Simulation summary

the reaction acac* + CH3CH2OH* → Hacac* + CH3CH2O* on Rh(111) (Hacac: acetylacetone (enol), acac: acetylacetonate) was studied in harmonic transition-state theory on RPBE//rev-vdW-DF2 (remark: a lower minimum lies just before the saddle), where its log₁₀(k$_{1}$/s⁻¹), forward step, per site with θ = 1 for each adsorbed reactant, T = 200 °C equals 9.6, its log₁₀(k$_{1}$/s⁻¹), forward step, per site with θ = 1 for each adsorbed reactant, T = 300 °C equals 10.0 and its log₁₀(k$_{1}$/s⁻¹), forward step, per site with θ = 1 for each adsorbed reactant, T = 400 °C equals 10.3.
splitting of chemisorbed MoOCl$_{2}$ into adsorbed MoOCl and a chlorine adatom on Si-terminated MoSi$_{2}$(112) with the tetragonal structure was studied in harmonic transition-state theory on RPBE//rev-vdW-DF2, where its base-10 logarithm of the forward reaction rate constant in s⁻¹ at 200 °C equals 12.3, its base-10 logarithm of the forward reaction rate constant in s⁻¹ at 300 °C equals 12.4, its base-10 logarithm of the forward reaction rate constant in s⁻¹ at 400 °C equals 12.5 and its log10 of the site-normalized backward rate constant in s⁻¹ at unit coverages, 300 °C equals 2.7.
the reaction cyclo[CCHCHCHCH]* → CHCHCHCCH* on Si-terminated MnP-type RhSi(011) (axes b < a < c) was studied in harmonic transition-state theory on r2SCAN+rVV10//rev-vdW-DF2 (remark: the same calculation in rev-vdW-DF2 missed its lab check on barriers), where its base-10 logarithm of the forward reaction rate constant in s⁻¹ at 200 °C equals -2.2, its base-10 logarithm of the forward reaction rate constant in s⁻¹ at 300 °C equals 0.5, its base-10 logarithm of the forward reaction rate constant in s⁻¹ at 400 °C equals 2.3 and its log10 of the reverse rate constant in s⁻¹ at 300 °C equals 5.9.
the elementary step Al(C$_{2}$H$_{5}$)$_{2}$Cl* → Al(C$_{2}$H$_{5}$)$_{2}$* + Cl* on the Al-terminated (110) surface of γ-TiAl was studied in harmonic transition-state theory on RPBE//rev-vdW-DF2 (remark: a reactant or product has no intact minimum), where its base-10 logarithm of the forward reaction rate constant in s⁻¹ at 200 °C equals 10.1, its base-10 logarithm of the forward reaction rate constant in s⁻¹ at 300 °C equals 10.5, its base-10 logarithm of the forward reaction rate constant in s⁻¹ at 400 °C equals 10.8 and its log10 of the reaction probability per gas-surface collision at 300 °C equals -4.4.
SiBrCl$_{2}$(ads) → SiBrCl(ads) + Cl(ads) on Si-terminated C54-phase TiSi$_{2}$(111) was studied in harmonic transition-state theory on rev-vdW-DF2 (remark: this method missed its lab check on barriers), where its base-10 logarithm of the forward reaction rate constant in s⁻¹ at 200 °C equals 10.6, its base-10 logarithm of the forward reaction rate constant in s⁻¹ at 300 °C equals 10.9, its base-10 logarithm of the forward reaction rate constant in s⁻¹ at 400 °C equals 11.2 and its log10 of the site-normalized backward rate constant in s⁻¹ at unit coverages, 300 °C equals 11.3.
Within harmonic transition-state theory on r2SCAN+rVV10//rev-vdW-DF2, the reaction Ni(acac)* → Ni* + acac* on Al/Ni-terminated NiAl(110) precovered with 6.4 O per nm² (0.94 nm² cell, acac: acetylacetonate) (remark: the same calculation in rev-vdW-DF2 missed its lab check on clean surfaces' barriers; the surface itself rearranges; the saddle has no imaginary mode on a rigid slab; the search may have missed a lower arrangement of the layer) is found to have a base-10 logarithm of the forward reaction rate constant in s⁻¹ at 200 °C of 3.2, a base-10 logarithm of the forward reaction rate constant in s⁻¹ at 300 °C of 4.8 and a base-10 logarithm of the forward reaction rate constant in s⁻¹ at 400 °C of 5.9.
cyclo[C(CH$_{3}$)CH$_{2}$CH$_{2}$CH$_{2}$CH]* → cyclo[C(CH$_{3}$)CH$_{2}$CH$_{2}$CHCH]* + H* on Ir(211) was studied in harmonic transition-state theory on r2SCAN+rVV10//rev-vdW-DF2 (remark: the same calculation in rev-vdW-DF2 missed its lab check on barriers), where its base-10 logarithm of the forward reaction rate constant in s⁻¹ at 200 °C equals 11.2, its base-10 logarithm of the forward reaction rate constant in s⁻¹ at 300 °C equals 11.6, its base-10 logarithm of the forward reaction rate constant in s⁻¹ at 400 °C equals 11.8, its log10 of the site-normalized backward rate constant in s⁻¹ at unit coverages, 300 °C equals 4.2 and its log10 of the reaction probability per gas-surface collision at 300 °C equals 0.0.
Within harmonic transition-state theory on RPBE//rev-vdW-DF2, the reaction Mo(NH2)(Cp)* + H* → Mo(NH2)* + CpH* on Mo/N-terminated β-Mo2N(001) (remark: only an estimate, as no saddle converged) is found to have a log₁₀(k$_{1}$/s⁻¹), forward step, per site with θ = 1 for each adsorbed reactant, T = 200 °C of -14.5, a log₁₀(k$_{1}$/s⁻¹), forward step, per site with θ = 1 for each adsorbed reactant, T = 300 °C of -9.8, a log₁₀(k$_{1}$/s⁻¹), forward step, per site with θ = 1 for each adsorbed reactant, T = 400 °C of -6.4 and a log10 of the site-normalized backward rate constant in s⁻¹ at unit coverages, 300 °C of 1.3.
the reaction Ru(dmpd)2* → Ru(CH3C(CH)CHC(CH2)CH3)(dmpd)* + H* on Ru(0001) precovered with 7.5 NH per nm² (1.59 nm² cell, dmpd: 2,4-dimethylpentadienyl) was studied in harmonic transition-state theory on optB88-vdW//rev-vdW-DF2 (remark: the same calculation in rev-vdW-DF2 missed its lab check on clean surfaces' barriers; the barrier may be too high, as the path starts above the reactants' lowest state; may be too fast, as any rise to the separated fragments isn't counted), where its base-10 logarithm of the forward reaction rate constant in s⁻¹ at 200 °C equals 6.1, its base-10 logarithm of the forward reaction rate constant in s⁻¹ at 300 °C equals 7.2, its base-10 logarithm of the forward reaction rate constant in s⁻¹ at 400 °C equals 8.0 and its base-10 logarithm of the reaction probability per incident gas molecule at 300 °C, if not blocked by the layer equals -6.2.
the reaction P(CH3)2* → PCH3* + CH3* on Cu(111) was studied in harmonic transition-state theory on RPBE//rev-vdW-DF2, where its base-10 logarithm of the forward reaction rate constant in s⁻¹ at 200 °C equals -2.1, its base-10 logarithm of the forward reaction rate constant in s⁻¹ at 300 °C equals 0.5, its base-10 logarithm of the forward reaction rate constant in s⁻¹ at 400 °C equals 2.3 and its log10 of the site-normalized backward rate constant in s⁻¹ at unit coverages, 300 °C equals 6.2.
AlH$_{2}$F* → AlHF* + H* on the Al-terminated Al$_{3}$Ta(110) surface was studied in harmonic transition-state theory on rev-vdW-DF2 (remark: this method missed its lab check on barriers), where its base-10 logarithm of the forward reaction rate constant in s⁻¹ at 200 °C equals 6.6, its base-10 logarithm of the forward reaction rate constant in s⁻¹ at 300 °C equals 7.9, its base-10 logarithm of the forward reaction rate constant in s⁻¹ at 400 °C equals 8.8 and its log10 of the reaction probability per gas-surface collision at 300 °C equals 0.0.
CH$_{3}$CCH* → CH$_{3}$CC* + H* on the Si-terminated NiSi$_{2}$(111) surface was studied in harmonic transition-state theory on r2SCAN+rVV10//rev-vdW-DF2 (remark: the same calculation in rev-vdW-DF2 missed its lab check on barriers), where its base-10 logarithm of the forward reaction rate constant in s⁻¹ at 200 °C equals -1.2, its base-10 logarithm of the forward reaction rate constant in s⁻¹ at 300 °C equals 1.4, its base-10 logarithm of the forward reaction rate constant in s⁻¹ at 400 °C equals 3.3, its log10 of the site-normalized backward rate constant in s⁻¹ at unit coverages, 300 °C equals 6.7 and its log10 of the reaction probability per gas-surface collision at 300 °C equals -0.1.
the reaction Al(N(CH3)2)2Br* → Al(N(CH3)2)Br* + N(CH3)2* on Al-terminated Al3Ti(110) was studied in harmonic transition-state theory on optB88-vdW//rev-vdW-DF2 (remark: the same calculation in rev-vdW-DF2 missed its lab check on barriers), where its base-10 logarithm of the forward reaction rate constant in s⁻¹ at 200 °C equals 4.4, its base-10 logarithm of the forward reaction rate constant in s⁻¹ at 300 °C equals 5.9, its base-10 logarithm of the forward reaction rate constant in s⁻¹ at 400 °C equals 7.0, its log10 of the site-normalized backward rate constant in s⁻¹ at unit coverages, 300 °C equals 5.4 and its log10 of the reaction probability per gas-surface collision at 300 °C equals 0.0.
the reaction MoHCp(CO)* → MoH(CO)* + (Cp)* on Mo(110) was studied in harmonic transition-state theory on optB88-vdW//rev-vdW-DF2 (remark: the same calculation in rev-vdW-DF2 missed its lab check on barriers; the barrier may be too low, as DFT didn't follow the whole path; a much lower path may exist), where its base-10 logarithm of the forward reaction rate constant in s⁻¹ at 200 °C equals -4.8, its base-10 logarithm of the forward reaction rate constant in s⁻¹ at 300 °C equals -1.8, its base-10 logarithm of the forward reaction rate constant in s⁻¹ at 400 °C equals 0.2 and its log10 of the site-normalized backward rate constant in s⁻¹ at unit coverages, 300 °C equals 1.1.
Within harmonic transition-state theory on rev-vdW-DF2, the reaction AlH(CH3)2Cl* + RuCl(CO)3* → Ru(CH3)Cl(CO)3* + AlH(CH3)Cl* on Al-terminated RuAl(100) (remark: this method missed its lab check on barriers) is found to have a log₁₀(k$_{1}$/s⁻¹), forward step, per site with θ = 1 for each adsorbed reactant, T = 200 °C of -7.5, a log₁₀(k$_{1}$/s⁻¹), forward step, per site with θ = 1 for each adsorbed reactant, T = 300 °C of -4.1, a log₁₀(k$_{1}$/s⁻¹), forward step, per site with θ = 1 for each adsorbed reactant, T = 400 °C of -1.8 and a log10 of the site-normalized backward rate constant in s⁻¹ at unit coverages, 300 °C of 3.4.
the reaction Hdmap* → dmap* + H* on Al-terminated θ-CuAl2(001) (Hdmap: 1-dimethylamino-2-propanol, dmap: 1-dimethylamino-2-propoxide) was studied in harmonic transition-state theory on optB88-vdW//rev-vdW-DF2 (remark: the same calculation in rev-vdW-DF2 missed its lab check on barriers), where its base-10 logarithm of the forward reaction rate constant in s⁻¹ at 200 °C equals 12.1, its base-10 logarithm of the forward reaction rate constant in s⁻¹ at 300 °C equals 12.2, its base-10 logarithm of the forward reaction rate constant in s⁻¹ at 400 °C equals 12.4, its log10 of the site-normalized backward rate constant in s⁻¹ at unit coverages, 300 °C equals -1.2 and its log10 of the reaction probability per gas-surface collision at 300 °C equals 0.0.
CHCC* → CHC* + C* on Al/Sc-terminated Al$_{3}$Sc(111) was studied in harmonic transition-state theory on r2SCAN+rVV10//rev-vdW-DF2 (remark: the same calculation in rev-vdW-DF2 missed its lab check on barriers; a much lower path may exist), where its base-10 logarithm of the forward reaction rate constant in s⁻¹ at 200 °C equals 0.5, its base-10 logarithm of the forward reaction rate constant in s⁻¹ at 300 °C equals 2.6 and its base-10 logarithm of the forward reaction rate constant in s⁻¹ at 400 °C equals 4.2.
CH$_{3}$N(CH$_{2}$)CH$_{2}$CN(CH$_{3}$)CH$_{3}$* → CH$_{3}$N(CH)CH$_{2}$CN(CH$_{3}$)CH$_{3}$* + H* on Co(0001) was studied in harmonic transition-state theory on rev-vdW-DF2 (remark: this method missed its lab check on barriers), where its base-10 logarithm of the forward reaction rate constant in s⁻¹ at 200 °C equals 10.3, its base-10 logarithm of the forward reaction rate constant in s⁻¹ at 300 °C equals 10.8, its base-10 logarithm of the forward reaction rate constant in s⁻¹ at 400 °C equals 11.1 and its log10 of the site-normalized backward rate constant in s⁻¹ at unit coverages, 300 °C equals 8.3.
Within harmonic transition-state theory on rev-vdW-DF2, splitting of adsorbed CO into adsorbed carbon and adsorbed O on Si-terminated NbSi$_{2}$(10-12) (remark: this method missed its lab check on barriers) is found to have a base-10 logarithm of the forward reaction rate constant in s⁻¹ at 200 °C of 1.1, a base-10 logarithm of the forward reaction rate constant in s⁻¹ at 300 °C of 2.9, a base-10 logarithm of the forward reaction rate constant in s⁻¹ at 400 °C of 4.2 and a log10 of the reaction probability per gas-surface collision at 300 °C of -0.9.
Within harmonic transition-state theory on RPBE//rev-vdW-DF2, the loss of one H atom from adsorbed SiH$_{2}$F$_{2}$ to the Ni/Si-terminated NiSi(111) surface, leaving SiHF$_{2}$* and H* (remark: the reactant is unbound in this method, so this means little) is found to have a base-10 logarithm of the forward reaction rate constant in s⁻¹ at 200 °C of 8.0, a base-10 logarithm of the forward reaction rate constant in s⁻¹ at 300 °C of 8.6 and a base-10 logarithm of the forward reaction rate constant in s⁻¹ at 400 °C of 9.0.
Ir(C$_{2}$H$_{5}$)(CO)$_{3}$* + H* -> Ir(CO)$_{3}$* + C$_{2}$H$_{6}$* on Al/Ir-terminated IrAl (110) was studied in harmonic transition-state theory on RPBE//rev-vdW-DF2, where its log₁₀(k$_{1}$/s⁻¹), forward step, per site with θ = 1 for each adsorbed reactant, T = 200 °C equals 1.7, its log₁₀(k$_{1}$/s⁻¹), forward step, per site with θ = 1 for each adsorbed reactant, T = 300 °C equals 3.6, its log₁₀(k$_{1}$/s⁻¹), forward step, per site with θ = 1 for each adsorbed reactant, T = 400 °C equals 5.0 and its log10 of the site-normalized backward rate constant in s⁻¹ at unit coverages, 300 °C equals -1.2.
the SiF$_{2}$* → SiF* + F* step on the Si-terminated IrSi(011) slab (axes b < a < c) was studied in harmonic transition-state theory on optB88-vdW//rev-vdW-DF2 (remark: the same calculation in rev-vdW-DF2 missed its lab check on barriers), where its base-10 logarithm of the forward reaction rate constant in s⁻¹ at 200 °C equals 8.0, its base-10 logarithm of the forward reaction rate constant in s⁻¹ at 300 °C equals 8.8, its base-10 logarithm of the forward reaction rate constant in s⁻¹ at 400 °C equals 9.4, its log10 of the site-normalized backward rate constant in s⁻¹ at unit coverages, 300 °C equals 10.1 and its log10 of the reaction probability per gas-surface collision at 300 °C equals 0.0.
CH$_{3}$CH$_{2}$CH$_{2}$* → CH$_{3}$CHCH$_{2}$* + H* on the Si-terminated TaSi$_{2}$(10-12) surface was studied in harmonic transition-state theory on r2SCAN+rVV10//rev-vdW-DF2 (remark: the same calculation in rev-vdW-DF2 missed its lab check on barriers), where its base-10 logarithm of the forward reaction rate constant in s⁻¹ at 200 °C equals 1.9, its base-10 logarithm of the forward reaction rate constant in s⁻¹ at 300 °C equals 3.8, its base-10 logarithm of the forward reaction rate constant in s⁻¹ at 400 °C equals 5.1 and its log10 of the site-normalized backward rate constant in s⁻¹ at unit coverages, 300 °C equals 5.5.
cyclo[CH$_{2}$CH$_{2}$CH$_{2}$CH$_{2}$CH]* → cyclo[CH$_{2}$CH$_{2}$CH$_{2}$CHCH]* + H* on the Si-terminated (111) surface of CoSi$_{2}$ was studied in harmonic transition-state theory on rev-vdW-DF2 (remark: this method missed its lab check on barriers), where its base-10 logarithm of the forward reaction rate constant in s⁻¹ at 200 °C equals 3.2, its base-10 logarithm of the forward reaction rate constant in s⁻¹ at 300 °C equals 4.9, its base-10 logarithm of the forward reaction rate constant in s⁻¹ at 400 °C equals 6.2 and its log10 of the site-normalized backward rate constant in s⁻¹ at unit coverages, 300 °C equals 8.1.